{"compound": "rhombohedral Fe3Ag3O4", "space_group": "R-3m", "method": "r2SCAN", "remark": "not the ground state", "magnetization M [μB/atom]": 1.10}
{"compound": "orthorhombic CuSiO3", "space_group": "Pmma", "method": "PBEsol", "remark": "not the ground state", "magnetization M [μB/atom]": 0.20}
{"compound": "rhombohedral La6IrO12", "space_group": "R-3", "method": "r2SCAN", "magnetization M [μB/atom]": 0.16}
{"compound": "monoclinic NaTlFe2Te4", "space_group": "C2", "method": "PBEsol", "magnetization M [μB/atom]": 0.00}
{"compound": "Cd2MnI5Cl", "space_group": "Cm", "system": "-3% uniaxial strain along [100]", "method": "LDA", "magnetization M [μB/atom]": 0.56}
{"compound": "orthorhombic TiMo2Co", "space_group": "Imm2", "method": "PBEsol", "magnetization M [μB/atom]": 0.29}
{"compound": "tetragonal Co2PdPt5", "space_group": "I4/mmm", "system": "uniaxially strained by +1.2% along [001]", "method": "PBEsol", "magnetization M [μB/atom]": 0.72}
{"compound": "orthorhombic Mo2MnVPt4", "space_group": "Cmmm", "method": "BLYP+SOC", "magnetization M [μB/atom]": 0.29}
{"compound": "monoclinic CoPt2Ni", "space_group": "P2/m", "system": "(001) in-plane biaxial strain of +1.2%", "method": "r2SCAN", "magnetization M [μB/atom]": 0.85}
{"compound": "orthorhombic CuCrO2", "space_group": "Cmcm", "system": "at 4.5 gigapascals", "method": "r2SCAN", "magnetization M [μB/atom]": 0.00}
{"compound": "cubic TiVRhGa", "space_group": "F-43m", "method": "LDA", "magnetization M [μB/atom]": 0.72}
{"compound": "cubic MnFe2Si", "space_group": "Fm-3m", "method": "MVS", "magnetization M [μB/atom]": 1.67, "experiment": "saturation moment per atom 0.44 μB (L2_1)"}